the gas-phase abstraction Ru(chd)(CO)3 + O → Ru(cyclo[CH2CHCHCHCHCH])(CO)3 + OH (chd: 1,3-cyclohexadiene) was studied in ωB97X-D3(BJ), where its partial atomic charge (Hirshfeld) on Ru in product 1 equals 0.27 e, its O-H distance (new bond, second product) equals 0.98 Å, its second-product Mayer bond order for the newly created O–H bond equals 0.99 and its Hirshfeld charge at the O center of the second product equals -0.17 e.